Relaxed structures from a DFT study of Sc on Al's site at the threading mixed (a+c) dislocation in AlN (P63mc)

They can include metastable forms and reference structures, such as a clean host or a free molecule. Learned potentials proposed many of the starting structures, and made any amorphous part.

The defect in the dipole's cell (Al335N336Sc), relaxed in r2SCAN:
672
Lattice="18.421 -18.8895 1.8583 18.7425 18.8895 -2.6399 0 0 9.9566" pbc="T T T"
N 22.886 11.657 -1.555
N 16.709 11.726 -1.48
Al 27.482 7.234 -1.41
N 19.824 11.698 -1.435
N 15.374 14.467 -1.385
Al 25.931 9.854 -1.275
N 18.471 14.425 -1.254
N 21.551 14.378 -1.29
Al 13.489 9.945 -1.159
Al 24.428 7.209 -1.084
Al 26.063 4.58 -1.045
Al 15.105 7.203 -1.005
Al 22.867 9.873 -1.007
Al 24.453 12.52 -1.027
N 20.382 17.101 -0.983
N 17.298 17.163 -0.971
Al 18.255 7.211 -0.89
Al 21.361 7.202 -0.915
Al 16.652 9.912 -0.947
Al 19.78 9.896 -0.9
Al 15.152 12.644 -0.942
Al 27.882 2.03 -0.769
Al 16.83 4.514 -0.801
Al 19.954 4.517 -0.771
Al 23.032 4.519 -0.844
Al 18.294 12.604 -0.805
Al 21.398 12.571 -0.831
Al 31.391 1.263 -0.682
Al 24.84 1.85 -0.673
Al 34.492 0.999 -0.643
Al 18.677 1.818 -0.579
Al 21.764 1.818 -0.602
Al 16.95 15.335 -0.607
Al 20.064 15.286 -0.585
Al 29.571 -0.49 -0.52
Al 23.581 -0.879 -0.379
Al 26.651 -0.803 -0.384
N 31.865 4.675 -0.303
Al 18.898 18.013 -0.282
Al 25.425 -3.566 -0.105
Al 9.435 0.449 -0.076
Al 33.411 3.711 -0.096
Al 6.546 0.775 0.049
N 7.092 4.412 -0.018
Al 28.576 -3.48 0.086
Al 3.489 0.866 0.056
Al 27.167 -6.253 0.179
Al 13.174 -3.686 0.232
N 28.985 4.633 0.334
N 8.832 7.097 0.3
Al 5.426 3.535 0.384
Al 30.295 -6.158 0.512
N 10.372 4.267 0.477
N 27.435 7.246 0.469
N 10.402 9.915 0.454
N 8.711 -4.671 0.627
Al 8.616 3.43 0.598
N 11.962 7.115 0.65
N 25.892 9.879 0.61
Al 11.762 -6.377 0.706
Al 30.556 3.855 0.74
Al 7.191 6.204 0.698
N 7.165 -7.278 0.785
N 26.05 4.557 0.835
N 24.409 7.21 0.803
N 13.515 9.948 0.759
Sc 32.022 -3.468 0.945
N 32.659 -1.499 0.901
Al 29.015 6.395 0.886
N 15.121 7.193 0.908
N 22.844 9.888 0.885
N 24.405 12.558 0.86
Al 10.25 -9.023 0.974
Al 10.266 -3.882 0.994
N 13.675 4.409 0.961
N 23.041 4.506 1.049
Al 10.36 6.121 1.039
N 18.264 7.208 1.014
N 21.36 7.2 0.98
Al 27.466 9.004 1.037
N 16.658 9.926 0.96
N 19.772 9.905 1
N 15.15 12.681 0.97
N 27.931 1.952 1.115
N 16.851 4.494 1.107
N 19.971 4.504 1.129
N 18.279 12.623 1.098
N 21.365 12.597 1.065
Al 8.737 -6.419 1.197
N 5.813 -4.578 1.159
N 31.406 1.427 1.215
N 24.868 1.822 1.227
Al 11.934 8.971 1.191
N 34.501 1.057 1.263
N 12.498 1.608 1.326
N 15.604 1.76 1.312
N 18.7 1.799 1.323
N 21.788 1.8 1.299
Al 25.977 6.345 1.307
Al 13.517 11.785 1.35
N 20.012 15.322 1.316
N 16.907 15.364 1.301
N 29.567 -0.532 1.353
Al 27.619 3.744 1.391
Al 13.552 6.256 1.414
Al 24.402 8.984 1.366
N 7.788 -1.972 1.493
N 20.522 -0.91 1.534
N 23.605 -0.901 1.521
N 26.669 -0.838 1.511
Al 12.158 3.436 1.538
Al 22.923 6.305 1.541
Al 15.071 9.023 1.455
Al 21.325 8.989 1.548
Al 22.902 11.652 1.534
N 4.718 -1.837 1.597
N 11.315 -1.335 1.629
N 14.349 -0.999 1.633
N 17.437 -0.921 1.569
Al 34.268 -0.777 1.612
Al 24.612 3.631 1.641
Al 16.71 6.313 1.594
Al 19.834 6.31 1.631
Al 18.216 9.013 1.577
Al 16.686 11.73 1.589
Al 19.82 11.688 1.643
N 18.85 18.055 1.615
N 22.32 -14.389 1.707
N 19.204 -14.337 1.723
Al 7.375 -3.753 1.722
N 22.339 -3.619 1.736
Al 15.319 3.58 1.715
Al 15.254 14.477 1.694
N 19.24 -3.616 1.755
N 25.469 -3.591 1.804
Al 31.33 -0.471 1.759
N 9.409 0.481 1.787
Al 18.447 3.612 1.774
Al 21.546 3.61 1.752
N 33.384 3.798 1.775
Al 18.436 14.395 1.816
Al 21.534 14.356 1.793
Al 18.835 -17.976 1.939
N 16.15 -14.267 1.882
N 20.929 -11.686 1.87
N 24.076 -11.737 1.928
N 22.546 -9.02 1.934
N 20.936 -6.318 1.876
N 24.061 -6.321 1.915
N 16.171 -3.637 1.864
N 6.554 0.815 1.939
Al 23.371 0.917 1.94
Al 26.47 0.995 1.881
Al 29.564 1.386 1.914
N 17.832 -11.644 1.97
N 19.427 -8.992 1.958
N 17.839 -6.309 1.961
Al 4.385 -3.647 1.973
N 28.657 -3.468 1.996
Al 14.125 0.831 2.008
N 3.507 0.896 1.954
Al 17.195 0.896 1.99
Al 20.28 0.905 1.975
Al 33.035 2.019 2.028
N 16.339 -8.98 2.13
N 25.691 -9.028 2.055
N 27.211 -6.26 2.091
N 13.149 -3.762 2.099
Al 17.278 17.125 2.099
Al 20.355 17.073 2.092
Al 20.728 -15.297 2.209
N 14.763 -11.609 2.246
N 14.774 -6.343 2.184
Al 19.016 -1.804 2.209
Al 22.101 -1.801 2.186
Al 25.195 -1.762 2.199
Al 28.297 -1.629 2.195
Al 11.169 0.519 2.174
Al 17.661 -15.254 2.291
Al 15.945 -1.827 2.282
Al 9.481 -1.491 2.329
Al 6.336 -1.021 2.273
Al 3.235 -0.925 2.328
N 5.448 3.57 2.291
Al 19.37 -12.58 2.448
Al 22.47 -12.618 2.422
N 13.262 -8.975 2.447
Al 20.811 -4.507 2.378
Al 23.929 -4.498 2.402
Al 12.896 -1.972 2.393
Al 20.98 -9.903 2.51
Al 19.401 -7.2 2.524
Al 22.502 -7.212 2.494
N 30.402 -6.119 2.454
Al 17.737 -4.507 2.453
Al 27.11 -4.41 2.546
N 8.631 3.434 2.489
N 30.413 3.717 2.514
Al 16.315 -12.534 2.64
Al 17.897 -9.878 2.618
Al 24.101 -9.931 2.554
Al 25.642 -7.196 2.598
N 11.711 -6.346 2.584
Al 8.187 1.59 2.645
N 7.219 6.222 2.607
N 11.722 -11.6 2.667
Al 27.241 -9.95 2.748
Al 16.341 -7.204 2.692
Al 14.715 -4.554 2.652
Al 5.105 1.74 2.651
Al 2.024 1.802 2.653
N 10.14 -3.664 2.765
Al 31.956 4.616 2.814
N 28.952 6.364 2.767
Al 14.836 -9.856 2.878
N 10.2 -8.999 2.854
Al 28.79 -7.121 2.854
N 27.418 8.98 2.921
Al 13.291 -12.487 3.038
Al 13.292 -7.211 3.008
N 32.158 -3.398 3.033
Al 7.095 4.372 3.044
N 10.415 6.122 2.962
N 8.683 -6.366 3.076
Al 11.699 -4.557 3.099
Al 30.418 -4.313 3.134
N 11.969 8.958 3.108
N 25.923 6.312 3.193
Al 11.784 -9.857 3.264
N 27.519 3.671 3.256
N 13.58 6.241 3.325
N 24.364 8.967 3.255
N 13.542 11.788 3.266
Al 10.257 -7.251 3.446
N 12.139 3.447 3.43
Al 29.084 4.622 3.448
N 22.883 6.28 3.436
Al 8.802 7.083 3.36
N 15.089 9.018 3.366
N 21.306 8.983 3.445
N 22.885 11.657 3.423
N 34.219 -0.757 3.503
N 24.547 3.59 3.533
N 16.706 6.299 3.499
N 19.81 6.293 3.531
N 18.214 9.011 3.48
Al 10.372 9.902 3.513
N 16.702 11.745 3.498
N 19.823 11.699 3.543
N 7.276 -3.668 3.588
N 31.301 -0.511 3.63
N 15.297 3.559 3.622
Al 10.416 4.293 3.562
Al 27.481 7.236 3.568
N 15.303 14.511 3.628
Al 8.829 -4.629 3.744
N 18.414 3.586 3.678
N 21.499 3.578 3.651
Al 11.944 7.123 3.71
Al 25.93 9.854 3.703
N 18.464 14.422 3.721
N 21.549 14.377 3.688
N 18.849 -17.944 3.84
N 23.323 0.878 3.841
N 26.424 0.949 3.783
N 29.525 1.323 3.801
Al 13.494 9.941 3.822
Al 7.212 -7.261 3.882
N 4.317 -3.601 3.865
N 14.098 0.797 3.903
N 17.16 0.862 3.889
N 20.237 0.871 3.876
N 33.02 2.06 3.907
Al 26.062 4.58 3.933
Al 24.428 7.209 3.894
Al 32.624 -1.659 3.98
N 11.15 0.55 4.049
Al 13.652 4.451 4.022
Al 15.107 7.203 3.974
Al 16.649 9.921 4.028
Al 22.867 9.873 3.971
Al 24.453 12.52 3.951
Al 15.135 12.657 4.036
N 20.381 17.1 3.994
N 17.301 17.162 4.001
N 20.744 -15.269 4.111
N 18.975 -1.837 4.108
N 22.063 -1.834 4.087
N 25.161 -1.801 4.101
N 28.255 -1.69 4.096
Al 23.031 4.519 4.135
Al 18.254 7.214 4.088
Al 21.361 7.202 4.063
Al 19.779 9.896 4.079
Al 21.398 12.571 4.147
N 17.666 -15.218 4.186
N 15.904 -1.865 4.178
N 9.423 -1.385 4.231
N 6.278 -0.967 4.176
N 3.18 -0.88 4.228
Al 27.883 2.031 4.211
Al 16.831 4.514 4.177
Al 19.954 4.518 4.207
Al 18.293 12.603 4.175
N 19.37 -12.558 4.345
N 22.482 -12.595 4.324
Al 5.825 -4.6 4.256
N 17.695 -4.535 4.347
N 20.781 -4.53 4.278
N 23.912 -4.521 4.308
N 12.877 -2.026 4.272
Al 34.482 0.991 4.325
Al 31.396 1.26 4.305
Al 24.841 1.849 4.306
N 20.974 -9.894 4.41
N 19.377 -7.208 4.42
N 22.494 -7.219 4.398
Al 12.499 1.673 4.396
Al 15.587 1.79 4.387
Al 18.678 1.818 4.399
Al 21.765 1.818 4.377
Al 16.961 15.342 4.368
Al 20.063 15.286 4.393
N 16.299 -12.507 4.526
N 17.876 -9.87 4.51
N 24.111 -9.926 4.461
N 25.651 -7.21 4.511
N 14.654 -4.589 4.536
N 27.101 -4.449 4.463
Al 29.573 -0.489 4.458
N 8.136 1.653 4.536
N 5.064 1.787 4.55
Al 17.37 -17.028 4.57
N 16.299 -7.215 4.58
Al 7.734 -2.047 4.591
Al 17.42 -0.897 4.646
Al 20.502 -0.891 4.611
Al 23.584 -0.88 4.599
Al 26.658 -0.805 4.593
N 1.979 1.844 4.552
N 27.267 -9.961 4.663
Al 4.687 -1.87 4.675
Al 11.286 -1.216 4.724
Al 14.336 -0.956 4.709
N 31.872 4.682 4.679
Al 18.899 18.013 4.697
Al 19.243 -14.369 4.806
Al 22.341 -14.418 4.781
N 14.798 -9.859 4.764
N 28.821 -7.149 4.769
Al 19.228 -3.598 4.834
Al 22.319 -3.601 4.81
N 13.247 -12.496 4.916
Al 20.944 -11.698 4.949
N 13.235 -7.237 4.892
Al 16.17 -3.61 4.949
Al 25.443 -3.565 4.869
Al 9.435 0.449 4.902
Al 33.412 3.71 4.884
Al 16.21 -14.304 4.976
Al 24.071 -11.75 4.997
Al 19.438 -8.989 5.039
Al 22.54 -9.017 5.008
Al 17.845 -6.296 5.045
Al 20.928 -6.305 4.954
Al 24.043 -6.307 4.988
N 11.615 -4.636 4.968
N 30.339 -4.315 4.991
Al 6.545 0.774 5.027
Al 3.488 0.866 5.034
N 7.091 4.411 4.959
Al 17.868 -11.657 5.057
N 11.736 -9.877 5.146
Al 25.67 -9.03 5.122
Al 28.618 -3.461 5.099
Al 16.367 -8.977 5.219
Al 27.183 -6.25 5.16
Al 13.174 -3.685 5.21
Al 14.82 -11.627 5.339
N 10.199 -7.281 5.326
Al 14.796 -6.323 5.278
N 28.976 4.643 5.309
N 8.831 7.094 5.277
Al 5.425 3.534 5.362
N 27.433 7.249 5.448
N 10.398 9.904 5.428
Al 13.307 -8.986 5.541
Al 30.345 -6.157 5.521
N 10.371 4.266 5.455
N 8.71 -4.67 5.605
Al 8.616 3.429 5.576
N 11.961 7.113 5.628
N 25.891 9.88 5.588
Al 11.762 -6.376 5.684
Al 30.549 3.878 5.707
Al 7.19 6.203 5.676
N 13.515 9.943 5.74
Al 11.781 -11.624 5.766
N 7.164 -7.278 5.763
N 26.048 4.558 5.814
N 24.408 7.21 5.781
N 24.405 12.559 5.838
N 32.635 -1.577 5.902
N 13.675 4.408 5.939
Al 29.012 6.401 5.866
N 15.122 7.191 5.887
N 16.659 9.921 5.935
N 22.844 9.888 5.863
N 15.152 12.666 5.944
Al 10.25 -9.023 5.951
Al 10.266 -3.882 5.972
N 23.04 4.506 6.027
Al 10.359 6.12 6.017
N 18.264 7.206 5.992
N 21.36 7.2 5.959
Al 27.465 9.006 6.016
N 19.772 9.905 5.979
N 21.365 12.597 6.043
N 5.812 -4.578 6.137
Al 32.275 -3.388 6.141
N 27.932 1.954 6.094
N 16.851 4.493 6.085
N 19.971 4.504 6.107
N 18.279 12.623 6.079
Al 8.737 -6.419 6.175
N 34.493 1.046 6.229
N 31.418 1.392 6.2
N 24.867 1.822 6.205
Al 11.932 8.969 6.169
N 29.548 -0.532 6.331
N 12.498 1.607 6.304
N 15.604 1.76 6.291
N 18.699 1.799 6.302
N 21.788 1.8 6.277
Al 25.976 6.346 6.285
Al 24.401 8.984 6.345
Al 13.51 11.784 6.331
N 20.014 15.322 6.293
N 16.919 15.371 6.268
Al 27.618 3.746 6.371
Al 13.552 6.255 6.393
Al 15.071 9.021 6.433
N 17.323 -16.99 6.466
N 7.787 -1.972 6.471
N 17.436 -0.921 6.547
N 20.522 -0.909 6.512
N 23.602 -0.901 6.499
N 26.663 -0.839 6.488
Al 12.158 3.435 6.516
Al 22.923 6.305 6.52
Al 21.325 8.989 6.527
Al 22.902 11.652 6.512
N 4.718 -1.838 6.575
N 11.315 -1.335 6.607
N 14.349 -0.999 6.612
Al 34.27 -0.785 6.572
Al 24.611 3.632 6.619
Al 16.71 6.313 6.572
Al 19.834 6.31 6.609
Al 18.216 9.011 6.555
Al 16.689 11.72 6.568
Al 19.821 11.688 6.622
N 18.857 18.055 6.594
N 22.319 -14.389 6.685
N 19.203 -14.337 6.701
Al 7.375 -3.753 6.7
N 19.24 -3.616 6.733
N 22.338 -3.619 6.713
Al 31.31 -0.5 6.725
Al 15.319 3.58 6.693
Al 21.545 3.61 6.73
Al 15.294 14.447 6.669
N 20.929 -11.686 6.848
N 16.171 -3.636 6.842
N 25.464 -3.593 6.776
N 9.409 0.481 6.765
Al 18.447 3.612 6.752
N 33.386 3.787 6.755
Al 18.441 14.396 6.799
Al 21.536 14.356 6.772
Al 18.832 -17.978 6.917
N 16.15 -14.267 6.861
N 24.076 -11.738 6.906
N 17.832 -11.643 6.949
N 19.427 -8.991 6.936
N 22.545 -9.021 6.912
N 17.839 -6.309 6.939
N 20.935 -6.318 6.855
N 24.059 -6.322 6.894
N 6.554 0.815 6.917
N 3.506 0.895 6.932
Al 23.37 0.917 6.918
Al 26.47 0.995 6.857
Al 29.57 1.387 6.89
N 25.689 -9.031 7.032
Al 4.384 -3.647 6.951
N 28.638 -3.476 6.994
Al 14.124 0.831 6.986
Al 17.195 0.895 6.968
Al 20.28 0.905 6.953
Al 33.035 2.007 7.006
N 16.339 -8.979 7.108
N 27.207 -6.267 7.07
N 13.149 -3.762 7.077
Al 17.289 17.127 7.082
Al 20.36 17.072 7.071
Al 20.727 -15.297 7.187
N 14.765 -11.606 7.224
N 14.774 -6.343 7.162
Al 19.015 -1.804 7.187
Al 22.099 -1.801 7.164
Al 25.19 -1.763 7.176
Al 28.284 -1.626 7.181
Al 11.168 0.519 7.152
Al 17.66 -15.255 7.269
Al 15.944 -1.826 7.26
Al 9.481 -1.491 7.307
Al 6.336 -1.021 7.251
Al 3.235 -0.926 7.306
N 5.448 3.57 7.269
Al 19.37 -12.58 7.427
Al 22.469 -12.619 7.4
N 13.263 -8.974 7.425
N 30.389 -6.168 7.425
Al 17.737 -4.507 7.432
Al 20.809 -4.508 7.356
Al 23.924 -4.498 7.379
Al 12.896 -1.972 7.371
Al 20.979 -9.903 7.489
Al 24.099 -9.933 7.532
Al 19.401 -7.2 7.503
Al 22.501 -7.213 7.473
Al 27.084 -4.419 7.524
N 8.63 3.433 7.466
N 30.413 3.705 7.477
Al 16.315 -12.534 7.618
N 11.722 -11.599 7.646
Al 17.897 -9.878 7.596
Al 25.637 -7.2 7.576
N 11.711 -6.345 7.563
Al 14.715 -4.554 7.63
Al 8.187 1.59 7.623
Al 5.105 1.74 7.629
Al 2.023 1.802 7.631
N 7.217 6.22 7.585
Al 27.238 -9.955 7.725
Al 16.341 -7.203 7.67
N 10.14 -3.664 7.743
N 28.954 6.359 7.747
N 10.2 -8.998 7.832
Al 28.782 -7.138 7.832
Al 31.956 4.608 7.788
Al 14.836 -9.854 7.857
N 10.414 6.121 7.94
N 27.419 8.979 7.9
Al 13.293 -12.48 8.018
Al 13.292 -7.21 7.987
Al 30.333 -4.324 7.978
N 32.164 -3.432 8.03
Al 7.094 4.371 8.022
N 8.683 -6.365 8.054
Al 11.699 -4.557 8.077
N 11.965 8.956 8.087
Al 11.783 -9.855 8.242
N 27.52 3.672 8.236
N 25.924 6.312 8.171
N 24.364 8.967 8.234
N 13.58 6.24 8.303
Al 8.8 7.08 8.339
N 15.087 9.019 8.344
N 13.526 11.799 8.251
Al 10.257 -7.251 8.425
N 12.139 3.446 8.408
Al 29.091 4.615 8.429
N 22.883 6.28 8.414
N 21.307 8.982 8.423
N 34.25 -0.738 8.461
N 24.547 3.59 8.511
Al 10.416 4.293 8.54
N 16.705 6.299 8.478
N 19.811 6.292 8.51
N 18.216 9.007 8.459
Al 10.364 9.893 8.494
N 7.276 -3.668 8.566
N 31.295 -0.512 8.593
N 15.297 3.559 8.6
N 21.499 3.578 8.629
Al 8.829 -4.629 8.722
N 18.414 3.586 8.656
Al 11.943 7.122 8.688
N 18.848 -17.945 8.819
N 4.318 -3.601 8.842
N 23.321 0.878 8.819
N 26.422 0.95 8.76
N 29.523 1.322 8.778
Al 7.212 -7.26 8.861
Al 32.668 -1.585 8.949
N 14.098 0.796 8.882
N 17.159 0.862 8.868
N 20.236 0.871 8.854
N 33.023 2.054 8.887
N 11.15 0.549 9.027
Al 13.652 4.45 9
N 20.743 -15.269 9.089
N 18.974 -1.837 9.087
N 22.06 -1.834 9.065
N 25.156 -1.801 9.079
N 28.245 -1.686 9.076
N 17.664 -15.222 9.164
Al 5.826 -4.6 9.234
N 12.876 -2.026 9.25
N 15.903 -1.865 9.156
N 9.423 -1.385 9.209
N 6.279 -0.967 9.154
N 3.182 -0.879 9.206
N 19.369 -12.56 9.323
N 22.481 -12.596 9.302
N 17.694 -4.535 9.325
N 20.777 -4.53 9.256
N 23.899 -4.522 9.286
N 20.973 -9.895 9.388
N 24.108 -9.929 9.44
N 19.375 -7.209 9.399
N 22.49 -7.221 9.376
N 27.054 -4.456 9.435
Al 12.499 1.673 9.375
Al 15.587 1.79 9.365
Al 17.365 -17.033 9.545
N 16.298 -12.51 9.504
N 17.875 -9.871 9.488
N 25.641 -7.216 9.488
N 14.653 -4.589 9.514
N 8.136 1.654 9.514
N 1.98 1.845 9.53
N 5.064 1.788 9.528
N 27.262 -9.968 9.641
N 16.298 -7.216 9.559
Al 7.735 -2.047 9.57
Al 17.42 -0.897 9.624
Al 20.5 -0.891 9.589
N 14.797 -9.861 9.743
N 28.794 -7.173 9.748
Al 4.689 -1.87 9.653
Al 11.286 -1.216 9.703
Al 14.335 -0.956 9.687
Al 19.241 -14.371 9.784
Al 22.34 -14.418 9.759
N 30.199 -4.378 9.823
Al 19.225 -3.598 9.812
Al 22.313 -3.6 9.789
N 13.247 -12.5 9.895
Al 20.943 -11.699 9.927
N 13.235 -7.238 9.871
Al 20.926 -6.305 9.932
N 11.615 -4.637 9.946
Al 16.169 -3.61 9.927
Al 16.209 -14.307 9.953
Al 24.07 -11.751 9.975
Al 17.867 -11.658 10.035
Al 19.437 -8.99 10.018
Al 22.539 -9.019 9.986
Al 17.844 -6.296 10.023
Al 24.037 -6.308 9.966
N 11.736 -9.879 10.124
Al 25.667 -9.032 10.1
Al 16.366 -8.978 10.197
Al 14.82 -11.629 10.319
N 10.199 -7.282 10.304
Al 14.795 -6.323 10.256
Al 13.306 -8.987 10.52
Al 11.782 -11.627 10.745
N 17.327 -16.988 11.443
